1. NaK2Cl3 (space group I4/mmm): HSE06 formation energy per atom -2.01 eV per atom